First-principles data

| Compound | Symmetry | Theory | Poisson's ratio (Hill average) |
|---|---|---|---|
| cubic F₆ReSr | Fm3̄m, No. 225 | DFT-PBEsol | 0.343 |